(CH3)2NNH2 adsorbed on Mo(110) precovered with 2.3 acac per nm², 1.75 nm² cell, acac: acetylacetonate by r2SCAN+rVV10//rev-vdW-DF2 (remark: the same calculation in rev-vdW-DF2 missed its lab check on clean surfaces; the layer has a lower arrangement that the search missed; the clean surface's cell may differ in width) → E_ads − E_ads(clean surface), positive if weaker 0.59 eV